Computed values

DFT-HSE06 gives C on O's site next to Ta on Hf's site in HfO2 in Pca21 (in its lowest form at each charge) (remark: not checked against measurements) a defect relaxation volume in charge state -1 at E_F = E_VBM of 3.0 Å³, a relaxation volume for q = -1, E_F at the CBM of 1.6 Å³, a change in formation energy per unit tensile biaxial strain in the (001) plane for charge state -1 with the Fermi level at the valence band maximum of -36 meV/% and a strain derivative of the defect formation energy under uniaxial tension along [100], charge state -1, Fermi level at the VBM of -1 meV/%.
DFT-PBEsol gives the band of the rock of NH2 bonded to Hf and Si (one mode per cell) at the reacting site after the step N-H* + Hf(NEtMe)4 → N-Hf(NEtMe)3* + HNEtMe on α-cristobalite SiO2(101) with 4.9 NH2 per nm² (1.6 nm² cell) (remark: not checked against measurements; one of several forms of this termination; the product may have lower forms; less sure, as it couples to atoms that were held) an IR band intensity per simulation cell (electric field along the surface normal) of 9.0 km/mol.
optB88-vdW//rev-vdW-DF2 gives adsorbed H2 on the aluminum-terminated (001) surface of θ-phase CuAl2 precovered by 7.5 iodine atoms per square nanometer (1.46 nm² cell) (remark: the same calculation in rev-vdW-DF2 missed its lab check on clean surfaces; the surface itself rearranges; may include a further rebuilding of the surface) an E_ads (negative if bound) of -0.08 eV and an adsorption energy difference from the bare surface (positive if weaker) of -0.02 eV.
DFT-r2SCAN gives an O atom (bonded to 2 In and 1 Zn; 2.53 Å from the defect) at an O vacancy holding two H (charge +2; as one H on metal and a hydroxyl; the missing O was bonded to 3 In; nearest metals In at 2.1 Å, In at 2.1 Å, In at 2.2 Å, In at 3.0 Å and In at 3.5 Å) in amorphous In-Ga-Zn-O (In:Ga:Zn = 4:1:1) (remark: such values missed their lab check; a learned potential made the glass; the structure isn't a minimum in HSE06) a ¹⁷O QCC (C_Q) of 6.48 MHz and a quadrupolar asymmetry parameter η_Q of 0.47.
r2SCAN on r2SCAN+rVV10 geometries predicts that reacted acetic acid (split into C2H3O2 (on Al) and H (on O)) on clean α-Al2O3(1-102) slab (coverage 0.82 per nm²) (remark: other products may be lower) has a vacuum level with the adsorbate relative to that of the adsorbate-free surface of -0.43 eV.
DFT-r2SCAN gives W on In's site next to Zn on In's site in bixbyite In2O3 in Ia-3 (charge +2, on the In site with 6 O at 2.13 to 2.23 Å) (remark: such values missed their lab check) an O 1s XPS binding energy shift from the pristine host (initial-state approximation, one atom 1.3 Å away from the defect center) of 1.74 eV, an O 1s XPS binding energy shift from the pristine host (initial-state approximation, one atom 1.6 Å away from the defect center) of 1.07 eV, an O 1s XPS binding energy shift from the pristine host (initial-state approximation, one atom 2.5 Å away from the defect center) of 1.62 eV, an O 1s XPS binding energy shift from the pristine host (initial-state approximation, one atom 2.6 Å away from the defect center) of 0.56 eV, an O 1s XPS binding energy shift from the pristine host (initial-state approximation, one atom 2.7 Å away from the defect center) of 0.57 eV and an O 1s XPS binding energy shift from the pristine host (initial-state approximation, one atom 2.9 Å away from the defect center) of 0.59 eV.
DFT-HSE06 predicts that Au_Al in wurtzite aluminum nitride (charge 0, spin 1, about C1 symmetry, nucleus: Al with 4 N at 1.88 to 1.90 Å, 3.12 Å from the atom with the most spin) has a ²⁷Al quadrupolar coupling constant of 3.20 MHz, an electric field gradient asymmetry parameter of 0.36, a site spin magnetisation (Voronoi-cell integration) of 0.001 electrons, a s-orbital spin population in the atom's PAW sphere of -0.002 electrons, an atomic p spin population ρ_p (PAW sphere) of -0.002 electrons and an integrated d spin density inside the atomic PAW sphere of 0.002 electrons.
rev-vdW-DF2 gives the surface reaction Al(CH3)3* + CuCl* → Al(CH3)3Cl* + Cu* on an Al/Cu-terminated η2-CuAl(001) slab in the b < c < a axis setting (remark: this method puts whole depositions too far uphill) a Δ_rE for separately adsorbed species of 0.47 eV.
DFT-PBEsol gives a single Cl adatom on the Rh(110) surface a distance to the closest Rh atom at the energetically most favorable site of 2.32 Å, an adatom height at the lowest-energy site, relative to the outermost atom of the clean surface of 1.94 Å, a QTAIM (Bader) charge at the minimum-energy site of -0.38 e and an adatom local spin magnetic moment, magnitude, by Hirshfeld analysis at the energetically most favorable site of 0.00 μB.
PBEsol on r2SCAN+rVV10 geometries predicts that a wurtzite AlN(0001) capacitor with short-circuited Pt(111) electrodes (8 cation planes thick, fcc Pt strained to fit the film, single domain, with 1/3 F added for each outermost cation at its top interface, at the top electrode) (remark: the same calculation in r2SCAN+rVV10 missed its lab check; an electrode reconstructed; an interface reacted; includes any change in the interface's bonding) has a change in electron barrier height on polarisation reversal (pointing away from the electrode minus towards it) of 0.17 eV.
DFT-PBEsol gives (Ca, Hf) co-substituted perovskite SrTiO3 (6 Ca on Sr sites and 6 Hf on Ti sites per 8 formula units) (one quasi-random cell, stress-free, space group P1, pseudocubic axes a ≤ b ≤ c, single domain at 0 K and fixed strain) (remark: the same calculation in r2SCAN+rVV10 missed its lab check; the perovskite cell's tilts and polarity may come from its cation order; the cell is polar, so this may be a frozen ferroelectric's response; omits the quantum motion that keeps real SrTiO3 non-polar) a min. principal dielectric constant (static) of 27.7, a middle eigenvalue of the static dielectric tensor of 39.0 and a static dielectric constant κ along the highest-permittivity principal axis of 58.3.
LAK ΔSCF on r2SCAN geometries predicts that an O atom (neighbours Ga at 1.84 Å (which has 4 O), Ga at 1.89 Å (4 O), Ga at 2.15 Å (3 O); 3.27 Å from the defect) at an O vacancy holding one H (charge -1; as H on metal; the missing O was bonded to 1 In and 2 Ga; nearest metals In at 1.7 Å, Ga at 1.9 Å, Ga at 1.9 Å, Ga at 3.2 Å and Ga at 3.6 Å) in amorphous In-Ga-Zn-O (In:Ga:Zn = 1:4:1) (remark: not checked against measurements; a learned potential made the glass; metals trap two of the electrons, and in HSE06 such forms are almost never as stable as charge +1; without the cell's charged background, about 0.2 eV higher per unit of positive charge) has an O 1s binding energy relative to the average for oxygen in the defect-free film of 0.01 eV.
rev-vdW-DF2 predicts that the band of the symmetric C-H stretch of CH3 bonded to N (6 modes per cell) at the reacting site after the step Si-H* + Hf(NMe2)4 → Si-Hf(NMe2)3* + HNMe2 on 4H-SiC(0001) with 1 ML of H atop the surface Si atoms (1.0 nm² cell) (remark: the product may have lower forms) has an average length of the bonds undergoing the stretching vibration of 1.109 Å.
transition-state theory with Eckart tunneling on PW6B95-D3(BJ)//ωB97X-D3(BJ) gives the ligand-exchange reaction SiH(CH3)3(g) + SiH3N(CH3)2(g) → SiH(CH3)2(N(CH3)2)(g) + SiH3CH3(g) (remark: not checked against measurements) a log₁₀ of the rate coefficient in cm³ molecule⁻¹ s⁻¹ at 100 °C in the high-pressure limit of -42.7, a log₁₀ of the rate coefficient in cm³ molecule⁻¹ s⁻¹ at 200 °C in the high-pressure limit of -37.2, a log₁₀ of the rate coefficient in cm³ molecule⁻¹ s⁻¹ at 300 °C in the high-pressure limit of -33.5 and a log₁₀ of the rate coefficient in cm³ molecule⁻¹ s⁻¹ at 400 °C in the high-pressure limit of -30.9.
r2SCAN+rVV10 predicts that a single Y adatom on the Au(100) surface (remark: the adatom is metastable, as it's lower once it enters or rearranges the surface) has an energy change when the adatom swaps with a surface atom of -1.216 eV.
ωB97M-V/SMD//B3LYP-D4 predicts that the third intermediate in the aqueous cleavage of the Si-N bond of Si(NHSiH3)2(NH2)-NHSiH3 (a cluster model of silicon nitride) by H2F3⁻ (3 further explicit waters, etchant at 1 mol/L, associative path; at this point: adduct) has a Si-N Wiberg bond order (bond to the leaving group) of 0.56, an intrinsic atomic orbital partial charge on the central silicon atom of 1.76 e, a partial charge on the leaving nitrogen from intrinsic atomic orbital analysis of -0.99 e and a WBI of the newly formed Si–F bond of 0.44.
RPBE//r2SCAN+rVV10 gives the reaction F* + SiMe3* → SiMe3F (ligand's removal by a reducing agent's fragment; following SiMe3F → SiMe3* + F*; the grafted Si is bonded to three W of the surface) on clean tungsten (110) surface (1.13 nm² cell) (remark: not checked against measurements; a higher saddle may lie on the way; other bonds change too) an overall energy barrier including desorption (largest rise from any state to a later one) of 0.79 eV.
PBEsol on rescaled r2SCAN geometries gives an excess fluorine atom in a-Ti47N33O20 (in one cell, at the most stable site, with nearby atoms Ti 2.05, Ti 2.23, Ti 2.25 Å away, without zero-point energy) (remark: not checked against measurements; a cell of the glass isn't fully settled; a most stable site has a host atom moved to another place, and a lower one may have been missed; a learned potential made the glass) a solution energy E_sol at the lowest-energy site (per atom, referenced to F2 gas) of -4.91 eV.
ωB97M-V//ωB97X-D3(BJ) gives the gas-phase protolysis ReF6 + HCOOH → Re(HCOO)F5 + HF (remark: this method missed its lab check on activation energies; strong spin-orbit coupling is left out) an activation enthalpy at 298 K relative to the separated reactants on the doublet surface of 38.6 kJ/mol.
LAK on r2SCAN geometries predicts that a Zn atom (bonded to 4 O; 3.13 Å from the defect) at interstitial H (charge -1; as H on metal; nearest metals Zn at 1.6 Å, Zn at 1.7 Å, Zn at 2.8 Å, Ga at 3.0 Å and Zn at 3.1 Å) in amorphous Ga-Zn-O with Ga:Zn = 2:1 (remark: such values missed their lab check; a learned potential made the glass; usually not the lowest form at this charge) has a nuclear quadrupole coupling constant C_Q of ⁶⁷Zn of 23.0 MHz.
ωB97M-V//ωB97X-D3(BJ) gives the gas-phase dissociative electron attachment e⁻ + NbCl4(NHtBu) → NbCl4 + NHtBu⁻ (remark: not checked against measurements) a thermodynamic threshold (T = 0 K) of 1.82 eV.
HSE06 ΔSCF on r2SCAN+rVV10 geometries gives a Cl atom (in Cl2HSi; bonded to Si; one of 2 alike) of reacted SiHCl3 (split into Cl2HSi (on P) and Cl (on In)) on bare InP(110) (coverage 0.68 per nm²) (remark: its lab check passed, but had no case like this; other products may be lower) a Cl 2p3/2 core ionization energy (relative to the vacuum level of the surface with no adsorbate, calibrated using one experimental peak) of 205.00 eV.
rev-vdW-DF2 gives C2H5 adsorbed on Si/Ti-terminated C54-TiSi2(131) (axes a < b < c) (remark: this method missed its lab check) a formation energy referenced to gas-phase CH4 and H2 of 0.62 eV.
r2SCAN on HSE06 geometries gives the Al_Sn–Al_Sn complex in rutile tin dioxide in P4_2/mnm (charge 0, spin 1, about C1 symmetry, nucleus: Al with 6 O at 1.84 to 2.12 Å, part of the defect, 2.12 Å from the atom with the most spin) a site spin magnetisation (Voronoi-cell integration) of -0.015 electrons.